Calculated properties

crystal & space group & functional & remark & ΔE$_f$ [eV per atom] & lab value \\
\hline
Co4Pt6Ni2CuAu3 & P1 & HSE & doubtful: it includes the strain energy of another functional's geometry & -0.2 & - \\
BaLa$_2$O$_2$ & I4/mmm & r²SCAN & - & -2.5 & - \\
Cs$_2$PdAuO$_4$ & Amm2 & BLYP & doubtful: it includes the strain energy of another functional's geometry & -1.0 & - \\
CsAg$_2$Cl$_3$ & Cmcm & r²SCAN & - & -1.2 & - \\
Co$_4$Fe$_3$Ni & P$\bar{6}$m2 & GGA-PBEsol & - & 0.1 & - \\
RhNi$_3$Al$_4$ & P4/mmm & HSE & doubtful: it includes the strain energy of another functional's geometry & -0.9 & - \\
C40 VSi2 & P6222 & r²SCAN & - & -0.5 & formation enthalpy -125.52 kJ/mol (298 K) \\
Mg$_8$Rh$_3$Au & C2/m & r²SCAN & - & -0.4 & - \\
schreibersite (Fe$_2$NiP) & - & r²SCAN & - & -0.3 & - \\
BiAl₃O₆ & C2, #5 & GGA-PBEsol & - & -2.5 & - \\
TaCoTe$_5$ & Cmcm & rVV10 & - & -0.2 & - \\
TaCo6Ge6 & P6/mmm & GGA-PBEsol & - & -0.3 & - \\
Ti$_3$RhIr$_8$ & P2/m & GGA-PBEsol & - & -0.7 & - \\
ordered MnAl$_{2.5}$Ga$_{0.5}$ & Cmmm & BLYP & doubtful: it includes the strain energy of another functional's geometry & -0.1 & - \\
ordered Mg$_{0.5}$Cd$_{0.5}$S & Cm & DFT-LDA & doubtful: it includes the strain energy of another functional's geometry & -1.1 & - \\
PdGeS & Pca21 & PET-OMat-S (machine-learned potential) & - & -0.4 & - \\